First-principles data

Task: estimate the M08-HX result for SnPb$_3$SeTe$_2$S (No. 25) (under biaxial strain of +1.6% in the (001) plane) (remark: doubtful).
Answer: theoretical band-gap energy 2.51 eV

Q: What does DFT (PBEsol) give for beta-MoSi2 (P6222) (-3% uniaxial strain along [0001])?
A: The energy relative to the unstrained structure is 15.24 meV per atom and the axial stress under uniaxial loading (tensile positive) is -12.57 GPa.

Q: What does PET-MAD-S 1.6 (machine-learned potential) give for MgSrBaH$_6$ (No. 156)?
A: The G$_H$ is 37.29 GPa, the modulus of elasticity (Hill average) is 87.51 GPa, the elastic modulus C$_{11}$ is 95.99 GPa, the elastic modulus C$_{12}$ is 18.43 GPa, the elastic modulus C$_{13}$ is 22.12 GPa and the elastic modulus C$_{33}$ is 85.03 GPa.

Task: estimate the DFT (PBEsol) result for SnSr$_3$Te$_4$ (No. 25).
Answer: hole conductivity effective mass (directional harmonic mean) 0.305 mₑ

Task: estimate the DFT (PBEsol) result for La$_4$O$_3$ (No. 139) (under biaxial strain of -0.5% in the (001) plane).
Answer: average DOS within approximately ±0.2 eV of the Fermi level 0.654 states/eV per atom, energy relative to the unstrained structure 0.553 meV per atom and mean in-plane stress (negative in compression) -1.075 GPa

Task: estimate the rev-vdW-DF2 result for Ta$_2$Te$_9$ (No. 15).
Answer: average DOS within approximately ±0.4 eV of the Fermi level 0.354 states/eV per atom

Q: What does r²SCAN+rVV10 give for TaLa$_3$S$_7$ (No. 63) (remark: doubtful: it includes the strain energy of another functional's geometry)?
A: The ΔH$_f$ is -2.12 eV/atom.

Q: What does MACE-MPA-0 (machine-learned potential) give for InCo$_6$Ni (No. 123) (remark: without LO-TO splitting)?
A: The ω$_{max}$(Γ) is 252 1/cm.

Task: estimate the MACE-MPA-0 (machine-learned potential) result for LiLuPtGe (F-43m) (on the lattice of LiLuNiGe).
Answer: B$_0$ 210 GPa

Task: estimate the r2SCAN meta-GGA result for Ir$_3$Ag$_2$Co$_2$ (No. 8) (under biaxial strain of -1.6% in the (001) plane).
Answer: average DOS within approximately ±0.2 eV of the Fermi level 0.719 states/eV per atom, electron spin polarization in an energy window around E$_F$ -35.80 % and highest spin magnetic moment among all atomic sites 2.098 μ_B

Q: What does vdW-DF-C09 give for AgAuAl2O4 (P-6m2)?
A: The cell volume per atom is 11.2 Å³/atom.

Q: What does DFT (PBEsol) give for Pt$_2$Ag$_3$Fe$_4$ (No. 44)?
A: The average DOS within approximately ±0.2 eV of the Fermi level is 0.823 states/eV per atom, the electron spin polarization in an energy window around E$_F$ is -61.25 % and the highest spin magnetic moment among all atomic sites is 2.832 μ_B.

Task: estimate the r2SCAN meta-GGA result for AgMn$_2$Nb$_3$ (No. 123).
Answer: elastic modulus C$_{33}$ 246.8 GPa, elastic modulus C$_{44}$ 75.94 GPa, Hill-averaged Poisson ratio 0.320, aggregate compressional wave velocity V$_P$ 5.627 km/s, transverse wave speed c$_T$ in a polycrystalline solid 2.897 km/s and Debye temperature Θ$_D$ from the average sound velocity 387.7 K

Task: estimate the r2SCAN meta-GGA result for Ca2SnO4 (Pbam) (+3% biaxial strain in the (001) plane).
Answer: energy relative to the unstrained structure 18.06 meV per atom and mean in-plane stress (negative in compression) 7.353 GPa

Task: estimate the r2SCAN meta-GGA result for Hf2InGe (P4/mmm).
Answer: ΔH$_f$ -0.34 eV/atom

Task: estimate the DFT (PBEsol) result for IrRu4Ag3 (P3m1) (on the lattice of IrCo4Ag3).
Answer: mean distance to the closest neighbouring atom 2.597 Å and avg. NN distance at the Ru site (12 neighbors) 2.625 Å

Q: What does rev-vdW-DF2 give for SiH$_8$ (No. 119) (at p = 2 GPa)?
A: The theoretical band-gap energy is 6.54 eV.

Task: estimate the mBEEF result for RuNiLaBaO$_6$ (No. 82).
Answer: net magnetization 0.50 μ_B/atom

Q: What does B1WC give for Sr2AgCuS2F2 (P-4m2)?
A: The theoretical min. direct gap is 2.379 eV and the optical transition energy (median) is 7.371 eV.

Q: What does CHGNet 0.3.0 (machine-learned potential) give for Zn$_3$Au$_2$Ni$_3$ (No. 115) (-1.5% [001] uniaxial strain)?
A: The cell volume per atom is 13.8 Å³/atom.

Task: estimate the DD-r²SCANH result for Si2CN4 (Aea2).
Answer: theoretical min. direct gap 7.340 eV

Task: estimate the HSE12s result for PtCo$_2$PdGe$_2$ (No. 38) (at p = 4.5 GPa).
Answer: average DOS within approximately ±0.4 eV of the Fermi level 0.236 states/eV per atom and highest spin magnetic moment among all atomic sites 1.884 μ_B

Task: estimate the DFT (PBEsol) result for Cu$_3$Au$_4$Co (No. 156).
Answer: theoretical band-gap energy 0.00 eV

Task: estimate the DFT (PBEsol) result for HfLuN$_2$ (No. 166) (with the lattice vectors of YHfN$_2$).
Answer: theoretical band-gap energy 0.00 eV

Q: What does DFT (PBEsol) give for Ni$_4$W$_5$ (No. 139)?
A: The volumetric mass density is 15.96 g cm⁻³, the mean distance to the closest neighbouring atom is 2.585 Å, the lattice parameter a is 8.220 Å, the cell length c is 3.553 Å and the avg. NN distance at the W site (12 neighbors) is 2.681 Å.

Q: What does DFT (PBEsol) give for Sb$_2$InSn (No. 123) (under biaxial strain of -1% in the (001) plane)?
A: The mean in-plane stress (negative in compression) is -1.721 GPa.

Task: estimate the r2SCAN meta-GGA result for Ag$_2$Ca (No. 74) (under biaxial strain of +2% in the (001) plane).
Answer: energy relative to the unstrained structure 3.385 meV per atom and mean in-plane stress (negative in compression) 1.149 GPa

Task: estimate the DFT (PBEsol) result for HfZrNi2Si4 (P4mm) (at 6 GPa).
Answer: average DOS within approximately ±0.2 eV of the Fermi level 0.598 states/eV per atom

Q: What does r2SCAN meta-GGA give for GdSH (P-6m2)?
A: The G$_H$ is 70.13 GPa, the modulus of elasticity (Hill average) is 168.7 GPa, the elastic modulus C$_{11}$ is 199.4 GPa, the elastic modulus C$_{12}$ is 59.23 GPa, the elastic modulus C$_{13}$ is 32.47 GPa and the elastic modulus C$_{33}$ is 204.1 GPa.

Q: What does r2SCAN meta-GGA give for Cu5Au5Sn2 (P2)?
A: The distance from tin to the closest atom in its first coordination shell is 2.711 Å and the longest Sn bond length in the first coordination shell is 2.969 Å.

Task: estimate the DFT (PBEsol) result for Zn$_4$AuPt$_3$ (No. 123) (+1.5% [100] uniaxial strain).
Answer: cell volume per atom 14.4 Å³/atom

Q: What does WC give for BiY$_2$O$_2$ (No. 139)?
A: The average DOS within approximately ±0.2 eV of the Fermi level is 0.123 states/eV per atom.